First-principles data

[mBEEF] La5Cd2Sn in I4/mcm, -1.2% biaxial strain in the (001) plane: DOS within ~0.4 eV of EF = 1.215 states/eV per atom
[HSE06] Ge5Si10C in P3m1: DOS within ~0.4 eV of EF = 0.026 states/eV per atom
[r2SCAN+rVV10] Pd2As in Cmc21, -2.4% biaxial strain in the (001) plane: DOS within ~0.4 eV of EF = 0.358 states/eV per atom
[rMS-RPBEl] Ta3TiMn8Ga4 in Pm-3m (remark: doubtful): DOS within ~0.4 eV of EF = 0.638 states/eV per atom, spin polarisation near the Fermi level = -92.76 %, largest local magnetic moment (spin contribution) = 1.395 μB
[LDA] MgCu3S3Te in P3m1: DOS within ~0.4 eV of EF = 0.647 states/eV per atom
[HSE12s] MnPd8 in I4/mmm, no spin: DOS within ~0.4 eV of EF = 0.710 states/eV per atom
[PBEsol] ordered Hf0.5Zr1.5MoSi2 in Cm: DOS within ~0.4 eV of EF = 0.399 states/eV per atom, total energy with respect to the Amm2-ordered phase = 0.190 meV atom⁻¹
[HSEsol] PtNi3Cu2 in P-3m1: DOS within ~0.4 eV of EF = 0.238 states/eV per atom, spin polarisation near the Fermi level = -9.50 %, largest local magnetic moment (spin contribution) = 0.991 μB
[WC] CuNbMo14 in Cmmm, at 8 GPa: DOS within ~0.4 eV of EF = 0.678 states/eV per atom
[mBEEF] FeAg12In3 in P4/mmm: DOS within ~0.4 eV of EF = 0.369 states/eV per atom, spin polarisation near the Fermi level = -21.54 %, largest local magnetic moment (spin contribution) = 3.088 μB
[r2SCAN] Cu4IrNiAl6 in P4mm, on the lattice of Ru4IrNiAl6: DOS within ~0.4 eV of EF = 0.250 states/eV per atom
[PBEsol] Ru6Cd5P in Immm, on the lattice of Ru6In5P: DOS within ~0.4 eV of EF = 1.088 states/eV per atom
[r2SCAN] RuCo2Ni2Si10 in R3m: DOS within ~0.4 eV of EF = 0.247 states/eV per atom
[WC] Ga2AlTe4 in P1: DOS within ~0.4 eV of EF = 0.231 states/eV per atom
[HLE17] Ba3Ni2O6 in I4/mmm: DOS within ~0.4 eV of EF = 0.576 states/eV per atom, spin polarisation near the Fermi level = 24.43 %, largest local magnetic moment (spin contribution) = 0.952 μB
[PBEsol+SOC] MnCr6Al6 in Immm, on the lattice of MnCr6Ga6: DOS within ~0.4 eV of EF = 0.832 states/eV per atom, largest local magnetic moment (spin contribution) = 3.363 μB, maximum absolute site-resolved orbital moment m_orb = 0.019 μB
[LDA] In3NAs2 in P3m1: DOS within ~0.4 eV of EF = 0.128 states/eV per atom
[HSEsol] CoAu3In2 in Cm: DOS within ~0.4 eV of EF = 0.279 states/eV per atom, spin polarisation near the Fermi level = -3.66 %, largest local magnetic moment (spin contribution) = 2.012 μB
[HSE06] ordered CaMg0.25Zn0.75Ge in Imm2: DOS within ~0.4 eV of EF = 0.085 states/eV per atom
[LDA] Sc3SnN2 in P63/mmc, at 6 GPa: DOS within ~0.4 eV of EF = 0.243 states/eV per atom
[SOGGA11] MgFe2B2 in I4/mmm: DOS within ~0.4 eV of EF = 0.544 states/eV per atom, largest local magnetic moment (spin contribution) = 1.262 μB, MCA energy (positive for easy-axis anisotropy) = 0.097 meV atom⁻¹, MAE density (easy axis if positive) = 1.596 MJ/m³, atomic orbital magnetic moment (most magnetic element) = 0.042 μB
[r2SCAN] ZrW2AlC2 in P63/mmc (remark: doubtful: the average over energy may be far from the value at the Fermi level itself, and can even change the other way): DOS within ~0.4 eV of EF = 0.437 states/eV per atom
[AM05] SrFeAlSe4 in P4/nbm, at 3 GPa: DOS within ~0.4 eV of EF = 0.423 states/eV per atom, spin polarisation near the Fermi level = -9.76 %, largest local magnetic moment (spin contribution) = 3.414 μB
[BEEF-vdW] Co2PtAl4 in R3m, R3m order with 50% unlike pairs: DOS within ~0.4 eV of EF = 0.462 states/eV per atom